When Zr2TiTe6 in P-3m1 is calculated with r²SCAN+D3(BJ), the ΔHf is -0.97 eV atom⁻¹.
We ran r²SCAN on Ir3Au in R-3m (+2% biaxial strain in the (0001) plane) and found that its strain perpendicular to the (0001) plane is -1.456 %.
We ran r²SCAN+D3(BJ) on Ag4CaBi2 in R-3m and found that its DOS within ~0.2 eV of EF is 0.165 states/eV per atom.
When CaMg2Au3 in P4/mmm is calculated with HSE12, the lowest zone-center optical phonon frequency (negative if imaginary) is 52.44 cm^-1.
When TlHfS2Cl in P2_1/m (+3% uniaxial strain along [010], other dimensions held) is calculated with PBEsol (remark: doubtful), the mean high-frequency relative permittivity is 6.793 and the static refractive index n(0) averaged over directions is 2.606.
We ran r²SCAN on Cs2LiRhBr6 in P-3m1 (remark: doubtful) and found that its electron effective mass is 1.38 m0.
We ran HSE06 on Ti2FeIr2PtAl2 in P-4m2 and found that its C13 is 156.9 GPa, its C33 is 341.6 GPa, its C44 is 137.7 GPa, its maximum atom-resolved spin moment is 1.327 μB, its ν (Hill average) is 0.227 and its polycrystalline longitudinal sound velocity is 5.073 km/s.
When PbZn4S4Te in R3m is calculated with r²SCAN, the crystallographic density Dx is 5.047 g cm⁻³, the mean nearest-neighbour (NN) spacing is 2.423 Å, the lattice parameter a is 3.974 Å, the unit cell dimension c is 52.28 Å and the mean distance between the lead site and the 4 closest atoms is 2.833 Å.
When KIrS2 in P-3m1 is calculated with PBEsol0, the bulk modulus is 84 GPa.
We ran r²SCAN-L on Ta2VN3 in P-62c and found that its ΔHf is -1.22 eV atom⁻¹.
We ran PET-OMAD-S (machine-learned potential) on LiYRhSb in F-43m and found that its lowest zone-center optical phonon frequency (negative if imaginary) is 125.0 cm^-1, its mean κ_lat (T = 300 K) is 3.358 W/m-K and its κl,avg (300 K, no isotope scattering) is 3.382 W/m-K.
We ran vdW-DF3-opt2 on Ca2AsPS6 in R3 (-1% biaxial strain in the (0001) plane) and found that its elastic strain energy is 1.346 meV atom⁻¹ and its average in-plane stress (tensile positive) is -0.896 GPa.